formula & space group & case & method & remark & result \\
\hline
orthorhombic YOsAl$_2$ & Cmcm & - & r2SCAN & - & density 7.19 g/cm3; formation energy ΔE$_{cp}$ relative to the most competing phases 93 meV per atom; energy of cohesion 5.39 eV atom⁻¹; density of states at the Fermi level 0.71 per eV per atom \\
cubic La$_2$N$_3$ & I-43d & - & HSE06 & - & calculated band gap E$_g$ 0.77 eV \\
K3BaTcSb3F24 & Pmm2 & (001) surface & r2SCAN & perhaps lowered by a distortion & surface energy 0.60 J m⁻² \\
tetragonal CuZn$_2$InS$_4$ & I-4 & - & HSE06 & - & calculated minimum direct energy gap 2.02 eV; calculated electronic band gap E$_g$ with SOC included 2.01 eV \\
hexagonal Ni$_2$BiSb & P-6m2 & - & r2SCAN & - & calculated band gap E$_g$ 0.00 eV \\
rhombohedral GaAl$_3$O$_6$ & R-3c & - & PBE0 & - & average volume per atom 8.8 Å3/atom \\
tetragonal InSn$_2$Sb & I-42d & - & r²SCAN+rVV10 & - & average volume per atom 35.2 Å3/atom \\
monoclinic NdP$_2$(101) slab & P2$_1$/c & - & r2SCAN & - & surface energy 0.74 J m⁻² \\
CsThCuPo3 & P21/m & (20-1) surface & r²SCAN+rVV10 & perhaps lowered by a distortion & surface energy 0.29 J m⁻² \\
trigonal BiTe$_2$ & P-3m1 & - & r2SCAN & - & heat of formation -0.09 eV atom⁻¹ \\
monoclinic Ag$_6$BiO$_8$(CO$_3$) & Cc & neutral O-site vacancy (VO), O-rich chemical potentials & r²SCAN+rVV10 & - & formation energy E$_f$ 0.29 eV \\
orthorhombic thorium ditelluride (ThTe$_2$) & Pnma & - & r2SCAN & - & magnetization M 0.00 μ_B/atom \\